According to transition-state theory on rev-vdW-DF2//r²SCAN+rVV10, the reaction O-[C3H9Si]* + MoO2Br2 → O-MoO2Br* + [C3H9Si]Br at a full inhibitor layer of (dimethylamino)trimethylsilane (bound by SiMe3(NMe2) + H* → SiC3H9* + C2H7N; 2.8 per nm²), less one molecule per cell, on amorphous SiO2 surface with an OH density of 4.1 nm⁻² (A = 1.45 nm², P = 10 Pa) (remark: not checked against measurements; one patch of a glass that a learned potential made; the slab has a lower form; with estimated vibrations) has a log10 of the rate constant from the adsorbed state in s⁻¹ at 400 °C of 0.2.
According to PBEsol on HSE06 geometries, Zn on Ga's site in InGaZnO4 (P2/m) (Ga and Zn ordered in rows, charge 0, spin 1/2, about Cs symmetry) has a spin population summed over all Ga atoms of -0.01 electrons, a spin population summed over all In atoms of 0.00 electrons, a spin population summed over all O atoms of 0.90 electrons and a spin population summed over all Zn atoms of 0.11 electrons.
At the harmonic transition-state theory on rev-vdW-DF2 level, the Cl-transfer step from adsorbed SiCl2 to the Ru(0001) surface, SiCl2* → SiCl* + Cl* (remark: this method missed its lab check on barriers) shows a lg(k_fwd/s⁻¹) at 200 °C of 11.8, a lg(k_fwd/s⁻¹) at 300 °C of 11.9, a lg(k_fwd/s⁻¹) at 400 °C of 12.0, a log₁₀(k_−1/s⁻¹), reverse step, per site with θ = 1 for each reacting adsorbate, T = 300 °C of 4.9 and a log10 of the reactive sticking coefficient at 300 °C of 0.0.
At the r2SCAN level, an O atom (bonded to 3 In and 1 Zn; 2.70 Å from the defect) at an O vacancy holding two H (charge +2; as one H on metal and a hydroxyl; the missing O was bonded to 3 In and 1 Zn; nearest metals Zn at 1.9 Å, In at 2.2 Å, In at 2.2 Å, In at 2.7 Å and Zn at 3.3 Å) in amorphous In-Zn oxide (In:Zn = 1:1) (remark: not checked against measurements; a learned potential made the glass; the structure isn't a minimum in HSE06; without the cell's charged background, about 0.2 eV higher per unit of positive charge; with the core hole its sign may differ) shows an initial-state ΔBE(O 1s) vs. the O mean in the defect-free film of 0.78 eV and an initial-state ΔBE(O 1s) vs. the same atom without the defect of 0.29 eV.
According to PBEsol + defect scattering theory, substitutional Ag on the Si site in CoSi2 (Fm-3m) (remark: not checked against measurements) has a Δρ_0/c in the dilute limit of 18.2 μΩ cm per at.%.
According to ωB97X-D3(BJ), gaseous Ti(NH2)(NMe2)⁺ (doublet, cation of: amido(dimethylamido)titanium) has a Hirshfeld charge of the titanium atom of 0.89 e, a Hirshfeld charge of the amido ligand of -0.05 e, a dimethylamido ligand charge (Hirshfeld) of 0.16 e, a Hirshfeld spin population on the Ti atom of 1.02, a Hirshfeld spin population of the amido group of -0.01 and a Hirshfeld spin population on the dimethylamido ligand of -0.02.
At the r2SCAN level, Mg-substituted ZnO in the zinc blende structure, with a Mg cation site fraction of 50% (zero external stress, random alloy modelled by one Zn24Mg24O48 SQS) (remark: not checked against measurements) shows an energy relative to the wurtzite phase of 36.9 meV per formula unit.
According to r2SCAN, an O atom (bonded to 1 In, 1 Ga and 1 Zn; 3.27 Å from the defect) at interstitial H (charge +1; as a hydroxyl; nearest metals Zn at 2.3 Å, Ga at 2.4 Å, Ga at 2.7 Å, Zn at 2.8 Å and Zn at 3.2 Å) in amorphous In-Ga-Zn-O (In:Ga:Zn = 1:1:4) (remark: such values missed their lab check; a learned potential made the glass; includes a lasting rearrangement of the glass) has a C_Q (e²qQ/h) of ¹⁷O of 5.60 MHz and an EFG asymmetry parameter η of 0.09.
At the RPBE//r²SCAN+rVV10 level, the removal of one surface atom as MgF2(g) on F-terminated MgO(111) (initial bridging fluorine coverage 13.1 nm⁻²) with 1.1 O per nm² exchanged for 2 F each (0.92 nm² surface cell) (remark: not checked against measurements; a rebuilt layer, which a real surface needn't reach; an upper bound) shows a removal energy at the easiest site found, with any ligands taken from the surface of 3.28 eV.
At the RPBE level, Cu_5/TiN(111)-Ti (clean surface, Ti-terminated) (best structure from the search, no reaction with the substrate) (remark: the same calculation in r2SCAN+rVV10 missed its lab check; a larger cell may hold a lower, longer shape; the slab's magnetism may be an artefact) shows a cluster binding energy per atom vs. separated adatoms on the surface (positive = bound) of 0.16 eV, a formation energy per atom relative to the bulk metal of -0.21 eV, an E_b/n relative to isolated gas-phase atoms (positive = bound) of 3.25 eV and an energy cost of dividing into two surface-bound clusters with 3 and 2 atoms of 0.26 eV.
According to ωB97M-V//ωB97X-D3(BJ), gaseous GaMe(SiMe3) (name: methyl(trimethylsilyl)gallium) has an E(cation, optimized) − E(cation, neutral geometry) of -0.97 eV and an energy change of the anion on relaxation from the neutral geometry of -0.52 eV.
According to detailed balance with unit sticking on RPBE//rev-vdW-DF2, the MoI3 adsorbate on the Si termination of hexagonal MoSi2(10-11) (remark: the same calculation in rev-vdW-DF2 missed its lab check on binding energies; the surface itself rearranges; some starts fell apart, so it may be short-lived) has a log10 of the thermal desorption rate constant k_des in s⁻¹ at 200 °C of -7.8, a log10 of the thermal desorption rate constant k_des in s⁻¹ at 300 °C of -3.2 and a log10 of the thermal desorption rate constant k_des in s⁻¹ at 400 °C of 0.0.
According to HSE06 on r²SCAN+rVV10 geometries, a slab model of the orthorhombic Pca21 HfO2 (101) surface (free-standing, 8 cation layers) (polar axis ∥ c, biaxial strain ε = +3%, 1 × (OH⁻ on the +P face, H⁺ on the −P face) added per 39 Å² surface cell) (remark: this method missed its lab check; sensitive to the arrangement of H; the k-mesh can miss a band edge) has an E_vac − E_VBM(bulk) at the positive polar surface of 8.45 eV and an ionisation energy I from bulk E_v at the surface with negative bound charge of 6.49 eV.
According to RPBE, B diffusion along the bcc W Σ3[1-10](111) STGB (remark: the same calculation in r2SCAN missed its lab check) has an energy barrier for interstitial boron migration parallel to [1-10] of 2.32 eV and an energy barrier for interstitial boron migration parallel to [11-2] of 2.32 eV.
According to rev-vdW-DF2//r²SCAN+rVV10, the reaction O-H* + MoO2Cl2 → O-MoO2Cl* + HCl at a full inhibitor layer of 1-octanethiol (bound by OctSH + OH* → C8H17S* + H2O; 4.5 per nm²) on amorphous Al2O3 with 7.2 OH per nm² (1.11 nm² cell) (remark: not checked against measurements; an unconfirmed saddle; one patch of a glass that a learned potential made; the slab has a lower form) has an apparent activation energy relative to the separated reactants of 1.46 eV and an activation barrier relative to the adsorbed state of 1.77 eV.
At the a collision-limit estimate on CCSD(T)//PBE0-D3(BJ) level, the gas-phase reaction BCl(NH2)2 → BCl(NH2) + NH2 (remark: not checked against measurements) shows a log₁₀ of the upper-bound high-pressure-limit rate coefficient in s⁻¹ at 200 °C of -39.9, a log₁₀ of the upper-bound high-pressure-limit rate coefficient in s⁻¹ at 300 °C of -29.7 and a log₁₀ of the upper-bound high-pressure-limit rate coefficient in s⁻¹ at 400 °C of -22.5.
According to transition-state theory on HSE06-D3(BJ)//r²SCAN+rVV10, the reaction C2H5* → H* + C2H4(g) (β-hydride elimination; the group's β H atom goes to a surface Ga atom that is two bonds from its site) at the two atoms of one dimer (Ga-C2H5 and bare As) on otherwise clean GaAs(001)-c(4×4)α (mid-block dimer, 1.28 nm² periodic cell) (remark: not checked against measurements; a lower path may exist; its electronic state is in doubt; the products lie above the transition state) has a log₁₀ of the first-order rate constant for barrier crossing at 400 °C, in s⁻¹ of 0.6, a log₁₀ of the first-order rate constant for barrier crossing at 550 °C, in s⁻¹ of 2.9 and a log₁₀ of the first-order rate constant for barrier crossing at 700 °C, in s⁻¹ of 4.5.
At the transition-state theory on optB88-vdW//r²SCAN+rVV10 (no better than guessing on published processes) level, the initial uptake of trichloro(cyclopentadienyl)hafnium after the inhibitor acetylacetone (enol) (100 Pa; a layer with a one-molecule gap in each cell wherever it stays) on clean W(110) vs. a-Si3N4 bearing 4.3 NH2/nm² and 4.3 NH/nm² (precursor partial pressure 10 Pa) (remark: r2SCAN+rVV10 missed its lab check on sticking probabilities; first steps on ideal surfaces, not a film's selectivity; one patch of a glass that a learned potential made; the slab has a lower form; this approach missed its lab check on selectivity; uptake on W(110) may be too high) shows a log10 of the uptake selectivity for W(110) over Si3N4 (ratio of rates) at 150 °C of 21.0 and a log10 of the uptake selectivity for W(110) over Si3N4 (ratio of rates) at 250 °C of 18.4.
According to scalar-relativistic ωB97M-V, an isolated pair of neutral P and Sc atoms (lowest electronic state found, relative to the separate atoms) (remark: not checked against measurements) has an E_int at R = 0.15 Å of 10958.7 eV, an E_int at R = 0.2 Å of 6280.2 eV, an E_int at R = 0.25 Å of 3990.9 eV, an E_int at R = 0.3 Å of 2744.9 eV, an E_int at R = 0.35 Å of 1886.0 eV and an E_int at R = 0.4 Å of 1327.4 eV.
At the LAK on r²SCAN geometries level, a Ga atom (bonded to 4 O; 3.59 Å from the defect) at interstitial H (charge +1; as a hydroxyl; nearest metals Zn at 2.4 Å, In at 2.4 Å, In at 2.7 Å, In at 2.8 Å and In at 3.0 Å) in amorphous In-Ga-Zn oxide (In:Ga:Zn = 4:2:3) (remark: such values missed their lab check; a learned potential made the glass) shows a gallium-71 quadrupolar coupling C_Q of -9.2 MHz.
According to PBEsol, a single copper adatom on copper (111) with magnesium on a quarter of the top-layer lattice sites (remark: not checked against measurements; the added element's arrangement is assumed) has an E_d (hopping, easiest direction) of 0.660 eV and an energy barrier for the exchange mechanism with a surface atom of 0.908 eV.
According to r²SCAN+rVV10, an m-Hf0.5Zr0.5O2 (-111) slab in vacuum (P21/c, 10 cation layers) (Hf and Zr alternating from plane to plane, clean and uncapped) (remark: not checked against measurements) has an average Bader charge on the cations of cation plane 7, counting from the surface of higher vacuum energy of 2.67 e, an average Bader charge on the cations of cation plane 8, counting from the surface of higher vacuum energy of 2.66 e, an average Bader charge on the cations of cation plane 9, counting from the surface of higher vacuum energy of 2.67 e and an average Bader charge on the cations of cation plane 10, counting from the surface of higher vacuum energy of 2.63 e.
According to rev-vdW-DF2, an ordered monolayer of the alkene C14H12 (Si-H* + R-CH=CH2 → Si-CH2CH2R*, R = biphenyl-4-yl) on H–Si(111) (one H on each surface Si) (molecules packed at 3.13 per nm², 2 to a cell) (remark: this kind of calculation missed its lab check; such changes were mostly too negative) has a ΔWF upon coating (vacuum-level offset, band bending not included) of -0.37 eV.
According to optB86b-vdW on r²SCAN geometries, interstitial Mg in WSi2 (I4/mmm) (remark: not checked against measurements; may not be converged with the cell's size; it pushes an atom of Si off its site) has a heat of solution of Mg from bulk magnesium of 6.39 eV.